1. Zr3STe5 (space group P3m1): r²SCAN+rVV10 volume 29.6 Å³/atom
2. SrFePtP2 (space group I-4m2): r²SCAN lowest optical phonon at the zone centre (negative if imaginary) 89.69 cm⁻¹
3. MgHgS2 (space group R-3m): HSE06 calculated smallest direct gap 2.974 eV
4. GeTe2 (space group P21/c), under 3 GPa: r²SCAN+D3(BJ) density of states within about 0.4 eV of the Fermi level 0.213 states/eV per atom
5. Cu2CdSiSSe3 (space group Cm), [100] axis strained uniaxially by +0.8%: HSE06 calculated smallest direct gap 1.666 eV, energy relative to the unstrained cell 0.324 meV/atom, uniaxial stress, positive in tension 0.598 GPa
6. MoSi2-type Au2Al: LDA density of states within about 0.2 eV of the Fermi level 0.233 states/eV per atom, mean Fermi velocity 11.58 10⁵ m/s
7. Ba2AlNbO6 (space group Fm-3m): PBEsol (remark: doubtful: two programs disagree under PBEsol) static permittivity 26.4
8. CaPtWO6 (space group P312), same cell size and shape as SrPtWO6: PBEsol (remark: without LO-TO splitting) top optical phonon 721 cm-1
9. In2NAs (space group P3m1), under biaxial strain of -1.5% in the (10-10) plane: PET-MAD-S 1.6 (machine-learned potential) volume 21.1 Å³/atom
10. YPtGe (space group P63mc): HSE06 (remark: doubtful) volume 19.8 Å³/atom
11. CuSi2P3 (space group Imm2): PBEsol bulk modulus 105 GPa
12. Zn2InGa3O8 (space group R-3m): SevenNet-0 (machine-learned potential) (remark: without LO-TO splitting) top optical phonon 624 cm-1
13. Ca2TiPbO6 (space group Fm-3m): HSE06 (remark: doubtful: it includes the strain energy of another functional's geometry) energy of formation -2.31 eV/atom
14. PdGa (space group Pm-3m): PBEsol (remark: without LO-TO splitting) top optical phonon 156 cm-1
15. PbCdSn2Sb4 (space group I-4), under biaxial strain of -0.8% in the (001) plane: PET-OMat-S (machine-learned potential) lowest optical phonon at the zone centre (negative if imaginary) 20.67 cm⁻¹
16. TiV2CN2 (space group P-3m1), same cell size and shape as TiNb2CN2: r²SCAN calculated band gap 0.00 eV